Simulation summary

Compound & Symmetry & Case & Method & Remark & Result & experiment \\
\hline
orthorhombic barium metaplumbate & - & - & MACE-MPA-0 (machine-learned potential) & - & ΔE$_{f}$ -1.8 eV per atom & - \\
trigonal Sn$_{2}$S$_{3}$Te & P3m1 & point defect $\mathrm{V_{S}}^{0}$ (site 1 of 3), 24-atom cell, chemical potentials of the pure elements & PET-OMAD-S (machine-learned potential) & doubtful: it includes the strain energy of another functional's geometry & defect formation energy 1.6 eV & - \\
monoclinic BiSb$_{3}$Se$_{4}$Te$_{2}$ & Pm & free-standing 2D crystal, 2-layer stack & PBE+D3(BJ) & - & CBM depth below vacuum 4.7 eV & - \\
α-quartz silica & - & (0001) slab, 5.5 Å thick layer & r²SCAN & doubtful: it includes the strain energy of another functional's geometry & surface formation energy 2.5 J/m2 & SiO2 (quartz, P3121): mean surface energy 0.78 J/m² (powder) \\